Computed values

a free-standing (001) film of 6 cation layers cut from antipolar orthorhombic (Pbca) Hf0.5Zr0.5O2, indexed on a 10.0 × 5.2 × 5.1 Å cell, Hf and Zr in alternate planes, at +3% biaxial strain, bare / r²SCAN+rVV10 (remark: this method missed its lab check; it may have no barrier to the lower form; only metastable) / deviation of the cation interplanar spacing d_1,2 from its bulk value (planes indexed from the higher-vacuum-level surface) 1.6 % / deviation of the cation interplanar spacing d_2,3 from its bulk value (planes indexed from the higher-vacuum-level surface) 2.4 % / deviation of the cation interplanar spacing d_3,4 from its bulk value (planes indexed from the higher-vacuum-level surface) 2.5 % / deviation of the cation interplanar spacing d_4,5 from its bulk value (planes indexed from the higher-vacuum-level surface) 2.2 % / deviation of the cation interplanar spacing d_5,6 from its bulk value (planes indexed from the higher-vacuum-level surface) 1.2 %